| compound | space group | theory | density [g/cm³] | mean distance to the nearest neighbour [Å] | lattice constant a [Å] | lattice constant b [Å] | lattice constant c [Å] | mean distance from W to its 10 nearest neighbours [Å] |
|---|---|---|---|---|---|---|---|---|
| CoWMo2Si8 | Immm | DFT-PBEsol | 7.039 | 2.533 | 4.495 | 7.721 | 8.963 | 2.616 |